First-principles data

According to r2SCAN, In4AlN5 in Cm has a bulk modulus B0 of 152 GPa.
At the r2SCAN level, the (310) surface plane of Sc₂Fe₂RuAl in C2/m, No. 12 shows a surface energy γ of 1.90 J m-2.